GGA-PBEsol gives half-Heusler YPdSb in F-43m (-1.2% biaxial strain in the (001) plane) a calculated lowest direct band-gap energy E_dir of 1.073 eV.
MN15 predicts that CaBi2HfO6 in R3 (-3.6% biaxial strain in the (0001) plane) has a calculated lowest direct band-gap energy E_dir of 5.996 eV, a strain energy E_s of 28.77 meV/atom and a mean in-plane stress σ_∥ (positive = tensile) of -8.963 GPa.
GGA-PBEsol predicts that Mg2ZnO3 in I4/mmm (at 8 GPa) has a calculated lowest direct band-gap energy E_dir of 3.687 eV.
HSE06+D3(BJ) predicts that TeSbBr in P3m1 (on the lattice of TeAsBr) has a calculated lowest direct band-gap energy E_dir of 1.079 eV.
HSE gives Ca3MgF8 in Immm (keeping the MgCd3F8 lattice) a calculated lowest direct band-gap energy E_dir of 9.070 eV.
evGW@r²SCAN predicts that SbN9 in R-3 (at 8 GPa) has a calculated lowest direct band-gap energy E_dir of 3.944 eV.
DFT-LDA predicts that TeSe2 in C2/m has a calculated lowest direct band-gap energy E_dir of 0.644 eV.
r²SCAN+D3(BJ) predicts that InGa2N3 in P3m1 has a calculated lowest direct band-gap energy E_dir of 0.855 eV.